Simulation summary

compound & symmetry & theory & shear modulus μ [GPa] & Young's modulus [GPa] & ν & calculated density [g/cm^3] & bulk modulus B [GPa] & universal anisotropy index A^U \\
\hline
monoclinic Tl$_2$Cd$_2$TeO$_6$ & #12 & r2SCAN meta-GGA & 25.5 & 68.7 & 0.35 & 7.80 & 71.4 & 1.8 \\
cubic La$_4$Mn$_6$O$_{19}$ & #197 & r²SCAN+U & 75.8 & 195 & 0.28 & 5.83 & 150 & 0.09 \\
CsK2Ag3Bi2 & R-3m & r²SCAN+rVV10 & 12.1 & 30.6 & 0.26 & 6.03 & 21.5 & 0.49 \\
tetragonal ScV$_2$Ru$_3$ & #123 & r2SCAN meta-GGA & 99.2 & 258 & 0.30 & 8.71 & 213 & 0.11 \\
cubic MgAu$_7$ & #225 & r2SCAN meta-GGA & 18.4 & 52.9 & 0.44 & 16.7 & 140 & 0.88 \\
LiPrW2O8 & P-1 & r2SCAN meta-GGA & 40.6 & 105 & 0.29 & 6.76 & 79.2 & 0.61 \\
orthorhombic HfZrCoNi & #38 & r2SCAN meta-GGA & 37.5 & 104 & 0.38 & 9.98 & 147 & 3.6 \\
triclinic KAlH$_4$P$_4$O$_{14}$ & #2 & r²SCAN+rVV10 & 28.7 & 70.5 & 0.23 & 2.66 & 39.0 & 2.3 \\
Ba2CaAg6 & P6/mmm & r2SCAN meta-GGA & 15.7 & 41.4 & 0.32 & 6.40 & 34.6 & 0.48 \\
hexagonal Y$_3$PdPtAgIn$_3$ & #174 & r2SCAN meta-GGA & 41.0 & 107 & 0.31 & 8.52 & 91.5 & 0.83 \\
tetragonal FeCuSn$_4$ & #140 & r2SCAN meta-GGA & 28.2 & 74.8 & 0.33 & 8.16 & 71.3 & 2.0 \\
tetragonal Hf$_4$GaGe$_7$ & #119 & r2SCAN meta-GGA & 81.3 & 200 & 0.23 & 10.1 & 120 & 0.22 \\